{"formula": "monoclinic HfO2", "sg": "P21/c", "case": "Nb on Hf's site next to Sn on Hf's site, charge 0, spin 1/2, about C1 symmetry, nucleus: O with 3 Hf at 2.14 to 2.25 Å and 1 Sn at 2.21 Å, 4.0 Å from the atom with the most spin", "xc": "r2SCAN on HSE06 geometries", "quadrupolar coupling constant χ of oxygen-17 [MHz]": -2.00, "N↑ − N↓ in the atom's Voronoi cell [electrons]": 0.007}
{"formula": "Ge_Ru substitutional defect in amorphous Ru80P20", "case": "mean value over the sites sampled", "xc": "DFT-r2SCAN", "remark": "not checked against measurements; a learned potential made the glass", "energy of substitution with Ge and Ru chemical potentials taken from the bulk elements [eV]": -0.42}
{"formula": "gaseous Rh(N(CH3)2)(cod)", "case": "cod: 1,5-cyclooctadiene", "xc": "ωB97X-D3(BJ)", "dipole moment [D]": 1.10}
{"formula": "iridium dioxide (IrO2)", "sg": "P4_2/mnm, no. 136", "case": "Hf diffusing by the vacancy mechanism, occupying the Ir lattice site, associated with a missing Ir atom", "xc": "DFT-r2SCAN", "remark": "not checked against measurements; a structure wasn't relaxed in its final electronic state; activation energies built on it missed their lab check", "diffusion barrier along [001] [eV]": 4.89, "Em (3D), upper bound [eV]": 4.98, "energy of the highest solute–vacancy exchange transition state above the lowest-energy solute–vacancy pair [eV]": 2.95}
{"formula": "MoSi2", "sg": "I4/mmm", "case": "Nb on Mo's site", "xc": "optB86b-vdW on r2SCAN geometries", "remark": "not checked against measurements; may not be converged with the cell's size", "Nb impurity formation energy, referenced to bulk Nb and bulk Mo [eV]": 0.10}
{"formula": "amorphous In-Ga-Zn oxide (In:Ga:Zn = 2:1:1)", "case": "In atom (bonded to 6 O; 3.12 Å from the defect) at interstitial H (charge +1; as a hydroxyl; nearest metals In at 2.5 Å, In at 2.5 Å, Ga at 2.5 Å, Ga at 2.5 Å and In at 2.9 Å)", "xc": "HSE06 on r2SCAN geometries", "remark": "such values missed their lab check, which had only other elements; a learned potential made the glass", "C_Q (e²qQ/h) of ¹¹⁵In [MHz]": -192}
{"formula": "adsorbed HCHO → adsorbed CH2 + adsorbed O on Rh(111) bearing 2.5 Me-amd ligands per nm²", "case": "1.57 nm² cell, Me-amd: N,N'-dimethylacetamidinate", "xc": "optB88-vdW//rev-vdW-DF2", "remark": "not checked against measurements", "energy of reaction with all species adsorbed separately [eV]": -0.12}
{"formula": "m-zirconium oxide", "case": "Nb–N defect pair (Nb(Zr)–N(O)), charge -1, spin 1/2, on the O site with 4 Zr at a mean 2.21 Å, about C1 symmetry, nucleus: Zr with 6 O at 2.07 to 2.31 Å and 1 N at 2.19 Å, 3.34 Å from the atom with the most spin", "xc": "PBEsol on HSE06 geometries", "remark": "not checked against measurements", "quadrupolar coupling constant of ⁹¹Zr [MHz]": 30.7}
{"formula": "amorphous gallium-zinc oxide (2:1 Ga:Zn)", "case": "O atom (bonded to 1 Ga and 2 Zn; 3.15 Å from the defect) at an O vacancy holding one H (charge +1; as H on metal; the missing O was bonded to 2 Ga and 1 Zn; nearest metals Ga at 1.7 Å, Zn at 3.0 Å, Ga at 3.0 Å, Ga at 3.2 Å and Ga at 3.5 Å)", "xc": "DFT-r2SCAN", "remark": "such values missed their lab check; a learned potential made the glass; includes a lasting rearrangement of the glass", "¹⁷O quadrupolar coupling constant C_Q [MHz]": 5.71, "asymmetry ηQ of the quadrupole coupling tensor": 0.53}
{"formula": "silicon (Si)", "case": "Zn–Te defect pair (Zn(Si)–Te(Si)), charge +1, spin 1/2, about Cs symmetry, nucleus: Si with 4 Si at 2.35 to 2.36 Å, 3.78 Å from the atom with the most spin, mean of 2 alike", "xc": "DFT-HSE06", "remark": "probably depends on the cell's size", "N↑ − N↓ in the atom's Voronoi cell [electrons]": 0.015, "p contribution to the site's PAW-sphere spin magnetisation [electrons]": 0.007}
{"formula": "a free-standing (011) film of 8 cation layers cut from monoclinic (P21/c) Hf0.5Zr0.5O2", "case": "Hf and Zr in alternate planes, with 3 HF taken up on each face per 38 Å² cell", "xc": "r2SCAN+rVV10", "remark": "not checked against measurements; sensitive to the arrangement of H; the k-mesh can miss a band edge", "bulk-based electron affinity of the surface with the higher vacuum level [eV]": 3.60, "electron affinity from the bulk CBM at the surface with the lower vacuum level [eV]": 3.54}
{"formula": "reaction Ir(EtCp)(chd)* → Ir(cyclo[CH2CHCHCHCHCH])(EtCp)* + H* on Ir(111) precovered with 5.0 O per nm²", "case": "1.61 nm² cell, chd: 1,3-cyclohexadiene", "xc": "rev-vdW-DF2", "remark": "this method missed its lab check on clean surfaces' barriers", "ΔETS relative to the clean surface (gas-phase reference for both) [eV]": -0.04}